formula  system  functional  Q_Bader(Zn), q = +2 [e]  Q_Bader(Zn), q = 0 [e]
zinc-blende CdTe  Zn at an interstitial site  r2SCAN+rVV10  0.65  0.02